Computed values

formula & case & method & remark & average metal–H$_2$O bond length of surface μ_1-H$_2$O [Å] & average Bader charge on surface H$_2$O species coordinated to 1 metal atom [e] \\
\hline
free-standing (110) slab of zinc blende (F-43m) ZnO, 10 cation layers thick & indexed with a = 4.5 Å, b = 4.5 Å, c = 4.5 Å, (2×2) slab, each surface with 6 adsorbed H$_2$O per 58 Å² & r²SCAN+rVV10 & not checked against measurements & 2.36 & -0.02 \\